Calculated properties

clean (100) surface of TiN, bis(cyclopentadienyl)dimethylhafnium adsorbed, simulation cell cross-section 1.16 nm² by r2SCAN+rVV10 → closest H···Ti contact, H of the molecule to Ti of the surface 2.43 Å, sum of the Bader net atomic charges over the adsorbed molecule -0.06 e